CoS [F-43m] / r2SCAN linear response / linear-response magnon bandwidth W 122 meV / θ$_{CW}$ (linear response) -759 K / magnon velocity from linear response 43.4 km/s [experimental value: CoS (P63/mmc): Curie-Weiss temperature = -632 K]
TaOs3 [Pm-3m] / PBE / total magnetic moment per atom 0.00 μ_B/atom
orthorhombic AcLuO$_3$ [No. 74] / LDA / calculated direct band gap 3.34 eV
tetragonal O$_4$Te$_2$Zr$_3$ [No. 129] / r2SCAN+rVV10 / B$_0$ 72 GPa
cubic OSn [No. 198] / optB86b-vdW / calculated density 6.22 g cm⁻³ / E$_{compound}$ − E$_{competing}$ phases 92 meV atom⁻¹ [experimental value: OSn (tetragonal, PbO (red) type, P4/nmm): density = 6.25 g/cm³]
monoclinic B$_2$CoO$_4$ [No. 7] / r2SCAN+U / calculated density 4.06 g cm⁻³ / E$_{compound}$ − E$_{competing}$ phases 52 meV atom⁻¹
cubic AlCsO$_4$Ti [No. 216] / PBE / total magnetic moment per atom 0.00 μ_B/atom
Sr2Co2O5 [Pbam] / r2SCAN+U / calculated density 5.45 g cm⁻³ / E$_{compound}$ − E$_{competing}$ phases 29 meV atom⁻¹
RbSrCaCl5 [Fmmm] / r2SCAN+rVV10 / calculated density 3.04 g cm⁻³ / E$_{compound}$ − E$_{competing}$ phases 44 meV atom⁻¹ / E$_{coh}$ per atom 4.16 eV/atom
monoclinic F$_6$Hg$_2$NaTi [No. 5] / r2SCAN+U / formation energy per atom -2.71 eV/atom
KFe2O4 [P-1] / r2SCAN+U+rVV10 / total magnetic moment per atom 0.00 μ_B/atom
LiAsTeS [P21/m] / r2SCAN+D4 / average volume per atom 24.4 Å³/atom
tetragonal MnMo$_2$O$_6$ [No. 136] / r2SCAN+U / total magnetic moment per atom 0.78 μ_B/atom
beta-Ca$_3$N$_2$ / a fit to the RPA's screening (on r2SCAN's bands) / inverse screening length μ 1.27 Å⁻¹
tetragonal InLaSb$_2$ [No. 129] / r2SCAN / average volume per atom 30.0 Å³/atom
GdHfH4 [P4/mmm] / r2SCAN / total magnetic moment per atom 1.19 μ_B/atom